Pd7CuAs2 in I4/mmm, No. 139, Pb_As, 1 out of 6 | r2SCAN meta-GGA | lattice parameter a 3.979 Å | unit cell dimension c 20.29 Å | average nearest-neighbor distance at the 8-coordinate dopant site 2.707 Å | ΔV_atom/V_atom 2.388 %
Nb2GeO6 in Cc, No. 9, Bi_Nb (site 2 of 2), 1 out of 8 | HSE06 hybrid DFT | lattice parameter a 17.16 Å | unit-cell parameter b 4.982 Å | unit cell dimension c 5.642 Å | average nearest-neighbor distance at the 6-coordinate dopant site 2.341 Å | ΔV_atom/V_atom 5.495 %
TiRuPtAl in P4mm | DFT (PBEsol) | lattice parameter a 3.129 Å | unit cell dimension c 5.821 Å
M-YTaO4 in C2/c, No. 15, Ir_Y, 1 out of 4 | HSE06 hybrid DFT | lattice parameter a 6.952 Å | unit-cell parameter b 10.97 Å | unit cell dimension c 4.975 Å | average nearest-neighbor distance at the 8-coordinate dopant site 2.365 Å | ΔV_atom/V_atom -1.962 %
Cu2SiS3 in Cmc21, Cd substituting for Cu, 1 in 12 | HSE06 hybrid DFT | lattice parameter a 6.453 Å | unit-cell parameter b 11.04 Å | unit cell dimension c 6.166 Å | average nearest-neighbor distance at the 4-coordinate dopant site 2.534 Å | ΔV_atom/V_atom 2.454 %
Fe4Pt2Pd3 in C2/m | r2SCAN meta-GGA | lattice parameter a 8.417 Å | unit-cell parameter b 3.817 Å | unit cell dimension c 8.146 Å | theoretical density 12.34 g/cm^3 | mean nearest-neighbour distance 2.648 Å | β angle of the conventional unit cell 106.3 °
HgCoC4N4S4 in C2, No. 5 | r2SCAN meta-GGA | lattice parameter a 15.70 Å | unit-cell parameter b 4.590 Å | unit cell dimension c 11.10 Å
Zr3CN2 in P-6m2, No. 187 | r2SCAN meta-GGA | lattice parameter a 3.221 Å | unit cell dimension c 16.59 Å
Ti8C4NO3 in R-3m, No. 166, Si_C (site 1 of 2), 6.25% Si doping | r2SCAN meta-GGA | lattice parameter a 6.097 Å | unit cell dimension c 15.12 Å | average nearest-neighbor distance at the 6-coordinate dopant site 2.326 Å | ΔV_atom/V_atom 2.151 %
CoAu2Cu3Sn6 in P3m1, Ni substituting for Cu (next to 1 Co, 1 Cu and 6 Sn), 1 in 9 | r2SCAN meta-GGA | lattice parameter a 4.131 Å | unit cell dimension c 15.75 Å | average nearest-neighbor distance at the 8-coordinate dopant site 2.614 Å | ΔV_atom/V_atom -0.441 %
ScNb2Al in P4/mmm, No. 123, Mg_Sc, 1 out of 8 | r2SCAN meta-GGA | lattice parameter a 4.010 Å | unit cell dimension c 4.559 Å | average nearest-neighbor distance at the 12-coordinate dopant site 2.954 Å | ΔV_atom/V_atom -0.405 %
Ta3NbC4 in R-3m | r2SCAN meta-GGA | lattice parameter a 3.157 Å | unit cell dimension c 61.96 Å
SrHOI in P63mc | r2SCAN meta-GGA | lattice parameter a 4.277 Å | unit cell dimension c 11.51 Å
Ca8Pt5Au in I-4, Sr substituting for Ca (3-fold site), 1 in 16 | r2SCAN meta-GGA | lattice parameter a 8.815 Å | unit cell dimension c 8.794 Å | average nearest-neighbor distance at the 3-coordinate dopant site 2.980 Å | ΔV_atom/V_atom 1.170 %
HfW3N2 in P4mm, Bi substituting for W (site 3 of 3), 8.33% Bi | r2SCAN meta-GGA | lattice parameter a 3.165 Å | unit cell dimension c 7.842 Å | ΔV_atom/V_atom 4.141 %
Ti3SiC in Cmcm, No. 63, Mn_Ti (14-fold site), 1 out of 18 | DFT (PBEsol) | lattice parameter a 3.108 Å | unit-cell parameter b 10.38 Å | unit cell dimension c 8.098 Å | average nearest-neighbor distance at the 2-coordinate dopant site 2.019 Å | ΔV_atom/V_atom -1.231 %